{"formula": "gas-phase dissociation 1-C4F8 → C2F5 + C2F3", "case": "parent molecule: octafluoro-1-butene", "xc": "B2GP-PLYP-D3(BJ)//ωB97X-D3(BJ)", "remark": "not checked against measurements", "ΔE_diss(0 K) [eV]": 4.51}
{"formula": "gas-phase dissociation Fe(C4H6)(CO)2 → Fe(CO)2 + 1,3-C4H6", "case": "ligand: butadiene", "xc": "ωB97M-V//ωB97X-D3(BJ)", "remark": "not checked against measurements; a ground state's spin is unsure", "ΔE_diss(0 K) [eV]": 1.94}
{"formula": "gas-phase dissociation La(tBu)Cl2 → LaCl2 + tBu", "xc": "PBE0-D3(BJ)//ωB97X-D3(BJ)", "remark": "not checked against measurements", "ΔE_diss(0 K) [eV]": 2.39}
{"formula": "dissociation of PtOBr into PtBr and O in the gas phase", "xc": "CCSD(T)//ωB97X-D3(BJ)", "remark": "not checked against measurements; some of this molecule's thresholds have a large triples correction; a ground state's spin is unsure", "ΔE_diss(0 K) [eV]": 3.99}
{"formula": "the gas-phase dissociation SbH2F → SbH2 + F", "xc": "r2SCAN-D4//ωB97X-D3(BJ)", "remark": "not checked against measurements", "ΔE_diss(0 K) [eV]": 4.29}
{"formula": "gas-phase dissociation AlCl(OtBu) → Al(OtBu) + Cl", "xc": "PBE0-D3(BJ)//ωB97X-D3(BJ)", "remark": "not checked against measurements", "ΔE_diss(0 K) [eV]": 3.09}
{"formula": "the gas-phase dissociation SiMe3(vinyl) → SiMe2(vinyl) + CH3", "xc": "CCSD(T)//ωB97X-D3(BJ)", "remark": "not checked against measurements", "ΔE_diss(0 K) [eV]": 3.87}
{"formula": "gas-phase dissociation MoO(acac) → Mo(acac) + O", "case": "acac: acetylacetonato", "xc": "ωB97M-V//ωB97X-D3(BJ)", "remark": "not checked against measurements; a ground state's spin is unsure", "ΔE_diss(0 K) [eV]": 7.13}